## perovskite SrHfO3 supercell of 8 formula units with 2 Hf replaced by Sc and 1 O removed, minimum-energy configuration among those sampled, fully optimized, Pm symmetry, a ≤ b ≤ c in pseudocubic notation, monodomain, clamped-cell response at 0 K
r²SCAN+rVV10 with PBEsol's Born charges and ε∞ results
remark: this method missed its lab check
lowest principal static dielectric constant: 22.0
middle eigenvalue of ε_static: 26.6
largest principal zero-frequency dielectric constant: 27.3

## perovskite SrTiO3 with 1 Zn_Ti and 2 Ta_Ti substitutions in 4 formula units, lowest-energy configuration found, zero stress, space group P1, pseudocubic axes a ≤ b ≤ c, single-domain response at 0 K and constant strain
r²SCAN+rVV10 with PBEsol's Born charges and ε∞ results
remark: this method missed its lab check; a very soft mode makes the permittivity uncertain along one axis; functionals disagree over twofold along one direction; functionals disagree on whether it's polar; the cell is polar, so this may be a frozen ferroelectric's response; omits the quantum motion that keeps real SrTiO3 non-polar
lowest principal static dielectric constant: 256
middle eigenvalue of ε_static: 317
largest principal zero-frequency dielectric constant: 1600

## In-doped rutile TiO2 with 2 In replacing Ti and 2 interstitial Li per 8 formula units, most stable configuration found, fully relaxed cell, C2 symmetry, parent rutile axes a ≤ b, monodomain response at 0 K and fixed strain
LDA results
remark: the same calculation in r2SCAN+rVV10 missed its lab check; the cell is polar, so this may be a frozen ferroelectric's response; undoped rutile TiO2 comes out much too soft
lowest principal static dielectric constant: 19.7
middle eigenvalue of ε_static: 59.5
largest principal zero-frequency dielectric constant: 72.2

## coherent rutile TiO2/HfO2 multilayer with periodic (001) stacking, 3 and 1 cation planes in turn, stress-free, space group Imma, the ideal rutile cell's axes a ≤ b, single domain at 0 K and fixed strain
r²SCAN+rVV10 with PBEsol's Born charges and ε∞ results
remark: this method missed its lab check; undoped rutile TiO2 comes out much too soft
lowest principal static dielectric constant: 36.2
middle eigenvalue of ε_static: 97.6
largest principal zero-frequency dielectric constant: 256

## (110)-oriented rock-salt MgO/BeO superlattice, 7 and 1 cation planes in turn, stress-free, space group Pm, pseudocubic axes a ≤ b, single domain at 0 K and fixed strain
LDA results
remark: not checked against measurements; r2SCAN+rVV10 misses the rise in permittivity seen in real (Be,Mg)O films
lowest principal static dielectric constant: 8.89
middle eigenvalue of ε_static: 9.15
largest principal zero-frequency dielectric constant: 9.97

## anatase TiO2 with 2 Er for Ti and 1 O vacancy in 16 formula units, lowest arrangement found, stress-free, space group Pm, the ideal anatase cell's axes a ≤ b, single domain at 0 K and fixed strain
LDA results
remark: the same calculation in r2SCAN+rVV10 missed its lab check; the anatase cell is probably only metastable; a very soft mode makes the permittivity uncertain along one axis; functionals disagree on whether it's polar; the cell is polar, so this may be a frozen ferroelectric's response
lowest principal static dielectric constant: 22.5
middle eigenvalue of ε_static: 52.3
largest principal zero-frequency dielectric constant: 139

## (La + Cl)-doped rutile TiO2 (8-f.u. cell, 1 Ti replaced with La, 1 O replaced with Cl), lowest-energy configuration found, relaxed at zero stress, space group Imm2, ideal rutile axes a ≤ b, single domain, clamped, 0 K
PBEsol results
remark: the same calculation in r2SCAN+rVV10 missed its lab check; a very soft mode makes the permittivity uncertain along one axis; the cell is polar, so this may be a frozen ferroelectric's response; undoped rutile TiO2 comes out much too soft
lowest principal static dielectric constant: 16.5
middle eigenvalue of ε_static: 39.5
largest principal zero-frequency dielectric constant: 113

## coherent rutile TiO2/SnO2 multilayer with periodic (110) stacking, 1 and 3 cation planes in turn, stress-free, space group Pm, the ideal rutile cell's axes a ≤ b, single domain at 0 K and fixed strain
r²SCAN+rVV10 with PBEsol's Born charges and ε∞ results
remark: this method missed its lab check; undoped rutile TiO2 comes out much too soft
lowest principal static dielectric constant: 15.8
middle eigenvalue of ε_static: 17.7
largest principal zero-frequency dielectric constant: 49.4

## Ti-site-substituted SrTiO3 in the perovskite structure (1 Zr per 4 f.u.), (001) film, -1% biaxial strain, space group P1, pseudocubic axes with a ≤ b, single domain, T = 0 K, constant strain
r²SCAN+rVV10 with PBEsol's Born charges and ε∞ results
remark: this method missed its lab check; for one orientation of the dopants; the cell is polar, so this may be a frozen ferroelectric's response; omits the quantum motion that keeps real SrTiO3 non-polar
lowest principal static dielectric constant: 42.3
middle eigenvalue of ε_static: 640
largest principal zero-frequency dielectric constant: 720

## Al-doped rutile TiO2 with 1 Al replacing Ti and 1 interstitial H per 8 formula units, (101) film commensurately strained to a IrO2 substrate, minimum-energy configuration among those examined, P1, ideal rutile crystal axes, single domain, 0 K, all strains held constant
LDA results
remark: the same calculation in r2SCAN+rVV10 missed its lab check; for one orientation of the dopants; undoped rutile TiO2 comes out much too soft
lowest principal static dielectric constant: 68.8
middle eigenvalue of ε_static: 119
largest principal zero-frequency dielectric constant: 136

## anatase cell of 8 TiO2 units with 2 of its titanium atoms replaced by germanium, one special quasirandom structure, unstressed, C2/m, a ≤ b in the ideal anatase setting, single-domain constant-strain response at 0 K
LDA results
remark: the same calculation in r2SCAN+rVV10 missed its lab check
lowest principal static dielectric constant: 21.1
middle eigenvalue of ε_static: 31.4
largest principal zero-frequency dielectric constant: 33.6

## BaTiO3 in its perovskite form, (110)-oriented film under 0% biaxial strain, space group R3m, pseudocubic axes with a ≤ b, single domain, 0 K, constant strain
LDA results
remark: the same calculation in r2SCAN+rVV10 missed its lab check; the cell is polar, so this may be a frozen ferroelectric's response
lowest principal static dielectric constant: 51.9
middle eigenvalue of ε_static: 102
largest principal zero-frequency dielectric constant: 104